Simulation summary

crystal & space group & case & method & remark & surface energy per unit area [J m-2] \\
\hline
Cd2InBi5(10-1) surface & #8 & - & r2SCAN+rVV10 & - & 0.47 \\
Ba2Sc2O5 & Ima2 & (110) surface & r2SCAN+rVV10 & - & 1.20 \\
Sr23Hf4SnO32(110) surface & #65 & - & DFT-r2SCAN & - & 0.58 \\
ScHf2Sn & Cmcm & (010) surface & DFT-r2SCAN & - & 0.84 \\
Ti4ON & I41md & (100) surface & DFT-r2SCAN & - & 2.34 \\
Pd6BiSb(101) surface & #51 & - & DFT-r2SCAN & - & 1.10 \\
BaPt2Zn9 & I41/amd & (310) surface & DFT-r2SCAN & - & 1.02 \\
Rb2ZnSnS4(100) surface & #82 & - & DFT-r2SCAN & - & 0.31 \\
Al3O3N(01-12) surface & #166 & - & DFT-r2SCAN & - & 1.90 \\
Zr15RuO32(2-10) surface & #1 & - & DFT-r2SCAN & - & 1.25 \\
NiGe(BO3)2 & R-3 & (01-12) surface & DFT-r2SCAN & - & 1.17 \\
Cu6TaNbSe8 & F-43m & (311) surface & DFT-r2SCAN & may be polar & 0.61 \\
Be7Cd8SnSi16As32(101) surface & #82 & - & DFT-r2SCAN & - & 0.62 \\
La2AlN3 & C2/c & (023) surface & DFT-r2SCAN & - & 1.22 \\
CaScSb(001) surface & #139 & - & r2SCAN+rVV10 & - & 0.58 \\
Cu8Al7BO16(01-15) surface & #166 & - & DFT-r2SCAN & perhaps lowered by a distortion & 1.05 \\
Zr2HgIn3(131) surface & #65 & - & DFT-r2SCAN & - & 1.06 \\
SrCa3Pt(010) surface & #65 & - & DFT-r2SCAN & - & 0.39 \\
Fe7Ni2(01-11) surface & #164 & - & DFT-r2SCAN & - & 2.51 \\
Ag2Te2Se & R-3m & (101) surface & r2SCAN+rVV10 & - & 0.49 \\
Ti2NbZn(100) surface & #139 & - & DFT-r2SCAN & - & 1.98 \\
Hg3TeS2(010) surface & #9 & - & r2SCAN+rVV10 & - & 0.27 \\
Ca2ZnAsN(100) surface & #11 & - & DFT-r2SCAN & - & 0.78 \\
YPdIn(30-32) surface & #189 & - & DFT-r2SCAN & - & 1.19 \\
orthorhombic CaBi2Nb2O9(100) surface & - & - & DFT-r2SCAN & - & 0.94 \\
MnFe4(102) surface & #69 & - & DFT-r2SCAN & - & 2.24 \\
Li3BiSiO5(010) surface & #33 & - & DFT-r2SCAN & - & 0.33 \\
Sc3Se(011) surface & #62 & - & DFT-r2SCAN & - & 1.08 \\
Zr2P3S(001) surface & #99 & - & DFT-r2SCAN & - & 0.58 \\
Y5Au2Si2 & Cmce & (001) surface & DFT-r2SCAN & - & 1.23 \\
TiBe8Sn7As12P4 & P1 & (12-1) surface & DFT-r2SCAN & - & 0.91 \\
Hf2IrN2(107) surface & #139 & - & DFT-PBEsol & - & 2.33 \\